PtAg7 [Fm-3m] was studied in r2SCAN, where its D_calc equals 11.67 g/cc, its formation energy with respect to competing phases equals -5 meV per atom, its cohesive energy equals 3.25 eV/atom and its DOS at the Fermi level equals 0.21 per eV per atom.
Within r2SCAN+rVV10, Ga4Sb3As [I-42m] is found to have a D_calc of 5.56 g/cc, a formation energy with respect to competing phases of 15 meV per atom and a cohesive energy of 3.20 eV/atom.
Cd3SeS2 [Fdd2] was studied in r2SCAN+rVV10, where its D_calc equals 5.09 g/cc, its formation energy with respect to competing phases equals 5 meV per atom and its cohesive energy equals 2.90 eV/atom.
Within r2SCAN, Dy6Ni2Si [Immm] is found to have a D_calc of 8.66 g/cc and a DOS at the Fermi level of 0.63 per eV per atom.
Li2Sr2Ge5O13 [P-1] was studied in r2SCAN, where its D_calc equals 4.07 g/cc, its formation energy with respect to competing phases equals 38 meV per atom and its cohesive energy equals 5.06 eV/atom.
Within r2SCAN, MnCo3 [Fm-3m] is found to have a D_calc of 8.36 g/cc, a formation energy with respect to competing phases of 18 meV per atom, a cohesive energy of 4.45 eV/atom and a DOS at the Fermi level of 0.65 per eV per atom.
ScHfPd6 [P4/mmm] was studied in r2SCAN, where its D_calc equals 11.38 g/cc, its formation energy with respect to competing phases equals -3 meV per atom, its cohesive energy equals 5.27 eV/atom and its DOS at the Fermi level equals 0.24 per eV per atom.
Within r2SCAN, YGaN2 [Pmc21] is found to have a D_calc of 5.37 g/cc, a formation energy with respect to competing phases of 216 meV per atom and a cohesive energy of 5.22 eV/atom.
TiNb5 [C2/m] was studied in r2SCAN, where its D_calc equals 7.94 g/cc, its formation energy with respect to competing phases equals 15 meV per atom, its cohesive energy equals 6.13 eV/atom and its DOS at the Fermi level equals 1.56 per eV per atom.
Sr2GeO4 [P-3m1] was studied in r2SCAN, where its D_calc equals 4.31 g/cc, its formation energy with respect to competing phases equals 126 meV per atom and its cohesive energy equals 5.31 eV/atom.
Within vdW-DF-cx, ScInS3 [R3m] is found to have a D_calc of 3.72 g/cc and a formation energy with respect to competing phases of 50 meV per atom.
Within r2SCAN+rVV10, Ba3Ge2B6O16 [P-1] is found to have a D_calc of 4.62 g/cc, a formation energy with respect to competing phases of -11 meV per atom and a cohesive energy of 6.37 eV/atom.
Within r2SCAN, ZrRh [Cmcm] is found to have a D_calc of 8.92 g/cc, a formation energy with respect to competing phases of -80 meV per atom, a cohesive energy of 6.44 eV/atom and a DOS at the Fermi level of 0.39 per eV per atom.
AgCuHgGeS4 [I-4] was studied in r2SCAN+rVV10, where its D_calc equals 5.63 g/cc, its formation energy with respect to competing phases equals -2 meV per atom and its cohesive energy equals 3.39 eV/atom.
Within r2SCAN, GaNbO4 [C2/m] is found to have a D_calc of 5.04 g/cc, a formation energy with respect to competing phases of -11 meV per atom and a cohesive energy of 6.00 eV/atom.
Within r2SCAN, ErLuIn [P63/mmc] is found to have a D_calc of 9.54 g/cc, a formation energy with respect to competing phases of 3 meV per atom and a DOS at the Fermi level of 0.93 per eV per atom.
Within r2SCAN, ZnSnF6 [R-3] is found to have a D_calc of 4.66 g/cc, a formation energy with respect to competing phases of -78 meV per atom and a cohesive energy of 3.90 eV/atom.
When GeTeSe (α) is measured, the density is 5.6 g/cm³. GeTeSe [P21/c] was studied in r2SCAN+D4, where its D_calc equals 4.88 g/cc and its formation energy with respect to competing phases equals 26 meV per atom.
PuHg8 [I4/mmm] was studied in r2SCAN, where its D_calc equals 13.61 g/cc, its formation energy with respect to competing phases equals -12 meV per atom, its cohesive energy equals 0.92 eV/atom and its DOS at the Fermi level equals 0.61 per eV per atom.
Within r2SCAN, CuIn2PSe2 [I-4m2] is found to have a D_calc of 5.34 g/cc, a formation energy with respect to competing phases of 8 meV per atom and a cohesive energy of 3.35 eV/atom.
Within r2SCAN, Cu8Si [I4/mmm] is found to have a D_calc of 8.60 g/cc, a formation energy with respect to competing phases of 16 meV per atom, a cohesive energy of 4.01 eV/atom and a DOS at the Fermi level of 0.28 per eV per atom.
TaGeH [P-6m2] was studied in r2SCAN, where its D_calc equals 11.55 g/cc, its formation energy with respect to competing phases equals -22 meV per atom, its cohesive energy equals 4.97 eV/atom and its DOS at the Fermi level equals 0.16 per eV per atom.
Within r2SCAN+rVV10, Mg4CdSe5 [I-4] is found to have a D_calc of 3.79 g/cc, a formation energy with respect to competing phases of 19 meV per atom and a cohesive energy of 3.51 eV/atom.
As measured, SrMnF6 (BaGeF6 type, R-3m) has a density of 4.43 g/cm³ (powder, X-ray density). SrMnF6 [R-3] was studied in r2SCAN+U, where its D_calc equals 3.67 g/cc and its formation energy with respect to competing phases equals 30 meV per atom.
As measured, PbI2 (P-3m1) has a density of 6.16 g/cm³ (hexagonal (brucite type)) and a cohesive energy of 139.7 kcal/mol, or 2.019 eV per atom. 2H-PbI2 [P-3m1] was studied in r2SCAN+rVV10, where its D_calc equals 6.03 g/cc, its formation energy with respect to competing phases equals -732 meV per atom and its cohesive energy equals 2.74 eV/atom.
Within r2SCAN+rVV10, HgGe2Bi2 [I4/mmm] is found to have a D_calc of 8.60 g/cc, a formation energy with respect to competing phases of 267 meV per atom, a cohesive energy of 2.52 eV/atom and a DOS at the Fermi level of 0.24 per eV per atom.
zircon-type DyAsO4 was studied in r2SCAN, where its D_calc equals 6.39 g/cc and its formation energy with respect to competing phases equals -243 meV per atom.
Cd3ZnS4 [P-43m] was studied in r2SCAN+rVV10, where its D_calc equals 4.69 g/cc, its formation energy with respect to competing phases equals 12 meV per atom and its cohesive energy equals 3.07 eV/atom.
Sc4AgZn3 [R-3m] was studied in r2SCAN, where its D_calc equals 5.33 g/cc, its formation energy with respect to competing phases equals 5 meV per atom, its cohesive energy equals 3.29 eV/atom and its DOS at the Fermi level equals 0.71 per eV per atom.
Within r2SCAN+rVV10, AgCl2 [C2/m] is found to have a D_calc of 4.14 g/cc, a formation energy with respect to competing phases of 7 meV per atom and a cohesive energy of 2.50 eV/atom.
Experimentally, Co2Si (Pnma) has a density of 7.28 g/cm³ (273 K). α-Co2Si was studied in r2SCAN+rVV10, where its D_calc equals 7.80 g/cc, its formation energy with respect to competing phases equals 3 meV per atom, its cohesive energy equals 5.27 eV/atom and its DOS at the Fermi level equals 0.48 per eV per atom.
ScHf2N2 [Immm] was studied in r2SCAN, where its D_calc equals 10.18 g/cc, its formation energy with respect to competing phases equals 124 meV per atom, its cohesive energy equals 6.90 eV/atom and its DOS at the Fermi level equals 0.46 per eV per atom.